| compound | system | method | remark | transition level above valence band of amorphous InGaZn4O7 (+4/+3) [eV] | transition level above valence band of amorphous InGaZn4O7 (+3/+2) [eV] | transition level above valence band of amorphous InGaZn4O7 (-1/-2) [eV] |
|---|---|---|---|---|---|---|
| C on O's site near the interface of amorphous Al2O3 on amorphous InGaZn4O7 | 0.3 Å into the amorphous Al2O3 from interface 1 | HSE06 | one site in one model; a metastable level; includes a wider rearrangement of the stack; this method missed its lab check | 2.13 | 1.93 | 2.45 |